First-principles data

Compound & Symmetry & Functional & Result \\
\hline
tetragonal Al5RuZr & P4/mmm & DFT-r2SCAN & minimum ruthenium–aluminum bond distance d_min 2.48 Å; Al–Al nearest-neighbor distance 2.70 Å; minimum zirconium–aluminum bond distance d_min 2.93 Å \\
IrPTe & P21/c & DFT-r2SCAN & minimum iridium–phosphorus bond distance d_min 2.36 Å; minimum phosphorus–tellurium bond distance d_min 2.56 Å \\
triclinic C22H32CdN12O10 & P-1 & r2SCAN+rVV10 & minimum cadmium–oxygen bond distance d_min 2.23 Å \\
C8H20N2O10 & P21/c & r2SCAN+rVV10 & minimum hydrogen–oxygen bond distance d_min 0.98 Å; minimum hydrogen–nitrogen bond distance d_min 1.04 Å; minimum carbon–hydrogen bond distance d_min 1.09 Å; minimum carbon–oxygen bond distance d_min 1.23 Å \\
trigonal GaPbTeO6 & P-31c & DFT-r2SCAN & minimum tellurium–oxygen bond distance d_min 1.93 Å; minimum gallium–oxygen bond distance d_min 1.98 Å; minimum lead–oxygen bond distance d_min 2.38 Å \\
triclinic Zn3Cu2Ir2 & P-1 & DFT-r2SCAN & minimum copper–zinc bond distance d_min 2.55 Å; minimum iridium–zinc bond distance d_min 2.57 Å \\
tetragonal Ga4Cu8Y & I4/mmm & DFT-r2SCAN & Cu–Cu nearest-neighbor distance 2.46 Å; minimum copper–gallium bond distance d_min 2.47 Å; minimum yttrium–copper bond distance d_min 3.01 Å \\
monoclinic Fe2Li3Cl8 & C2/m & r2SCAN+U & minimum iron–chlorine bond distance d_min 2.26 Å; minimum lithium–chlorine bond distance d_min 2.53 Å \\
triclinic C4H12Cl3N4O2Rh & P-1 & r2SCAN+rVV10 & minimum nitrogen–hydrogen bond distance d_min 1.03 Å; minimum carbon–hydrogen bond distance d_min 1.09 Å; minimum carbon–nitrogen bond distance d_min 1.28 Å; minimum carbon–oxygen bond distance d_min 1.34 Å; minimum rhodium–nitrogen bond distance d_min 2.01 Å; minimum hydrogen–chlorine bond distance d_min 2.13 Å \\
Tl2ThF6 & P-62m & DFT-r2SCAN & minimum thorium–fluorine bond distance d_min 2.29 Å; minimum thallium–fluorine bond distance d_min 2.76 Å \\
tetragonal Ga4Au3AgCa2 & P-4m2 & DFT-r2SCAN & minimum gold–gallium bond distance d_min 2.51 Å; minimum silver–gallium bond distance d_min 2.60 Å; minimum calcium–gold bond distance d_min 3.30 Å \\
eta6-Sn4Cu5 & - & DFT-r2SCAN & Cu–Cu nearest-neighbor distance 2.51 Å; minimum copper–tin bond distance d_min 2.61 Å \\